HSE06 predicts that Y$_2$MnN$_3$ [Immm] has a computed min. direct gap of 1.31 eV. r2SCAN predicts that K$_2$PrIO$_6$ [Fm-3m] (remark: 4f levels left out) has a computed min. direct gap of 3.13 eV, a computed fundamental gap including spin–orbit effects of 3.10 eV and a computed E$_g$^dir (with SOC) of 3.13 eV. r2SCAN predicts that MgAlCrS4 [Imma] has a computed min. direct gap of 1.75 eV. GW (G0W0 from r2SCAN) gives C3H7N3O5 [C2/c] a computed min. direct gap of 8.59 eV, a quasi-particle pole strength at the valence band top of 0.80 and a Z(CBM) of 0.83. HSE06 predicts that RaBiO$_3$ [C2/m] has a computed min. direct gap of 1.71 eV, a computed fundamental gap including spin–orbit effects of 0.37 eV and a computed E$_g$^dir (with SOC) of 1.64 eV. r2SCAN predicts that Li$_4$ZrF$_8$ [Pnma] has a computed min. direct gap of 6.95 eV. r2SCAN+rVV10 predicts that CuC$_{10}$N$_3$H$_9$Cl$_2$ [C2] has a computed min. direct gap of 1.05 eV. HSE06 gives Na$_2$Ni$_2$ZrS$_4$ [P-1] a computed min. direct gap of 0.73 eV. HSE06 predicts that MnCrTi$_3$(PO$_4$)$_6$ [P1] has a computed min. direct gap of 1.66 eV. HSE06 predicts that BaPb2HgF8 [Pmmm] has a computed min. direct gap of 4.07 eV, a computed fundamental gap including spin–orbit effects of 3.93 eV and a computed E$_g$^dir (with SOC) of 3.98 eV. r2SCAN+rVV10 gives Fr$_2$RbScAt$_6$ [Fm-3m] a computed min. direct gap of 2.43 eV, a computed fundamental gap including spin–orbit effects of 1.93 eV and a computed E$_g$^dir (with SOC) of 1.96 eV. HSE06 gives C$_{10}$H$_{12}$N$_4$OS [P-1] a computed min. direct gap of 4.32 eV and a computed fundamental gap including spin–orbit effects of 4.32 eV.